First-principles data

crystal & case & functional & remark & result \\
\hline
reaction in which H$_2$O$_2$ oxidizes the Si-Si bond of the silicon model cluster SiF$_3$-SiH$_2$OH in water & 3 extra explicit H2O, [etchant] = 1 M, multistep oxidation pathway & ωB97M-V/SMD//B3LYP-D4 & this method missed its lab check & electronic complexation energy (reactant complex minus separated reactants) -40.6 kJ/mol; ΔE‡_el (separated reactants → TS1, Si-O bond formation) -32.3 kJ/mol; ΔE$_{elec}$ of the first intermediate (adduct) vs. separated reactants -32.3 kJ/mol; relative electronic energy of TS2 (H transfer, separated reactants as zero) -32.0 kJ/mol; electronic energy ΔE of intermediate 2 (adduct) referenced to the free reactants -40.3 kJ/mol; electronic energy of the third transition state relative to the separated reactants (2 Si-O bonds form, Si-Si breaks, O-O breaks and H transfer) -8.1 kJ/mol \\
(101) surface of α-cristobalite SiO$_2$ with 4.9 Q³ silanols/nm² & band of the Si-O stretch of OH bonded to Si (mixed with the motion of the slab's own bonds; the higher in wavenumber of 2 such; 2 modes per cell) at the reacting site before the step O-HfCl3* + N2H4 → O-HfCl2(NHNH2)* + HCl (earlier: HfCl4 binds at O-H and loses Cl as HCl), lateral cell size 1.6 nm² & PBEsol & - & mean length of the bonds involved in the stretch 1.623 angstrom \\